Computed values

Crystal & System & Method & Remark & Quadrupole coupling C_Q of ⁷¹Ga [MHz] & Field-gradient asymmetry η \\
\hline
amorphous Ga-Zn oxide (Ga:Zn = 5:1) & Ga atom (bonded to 5 O; 3.72 Å from the defect) at interstitial H (charge -1; as a hydroxyl; nearest metals Ga at 2.4 Å, Ga at 2.6 Å, Zn at 2.6 Å, Ga at 2.7 Å and Zn at 2.9 Å) & r2SCAN & such values missed their lab check; a learned potential made the glass; metals trap two of the electrons; includes a lasting rearrangement of the glass & 21.6 & 0.33 \\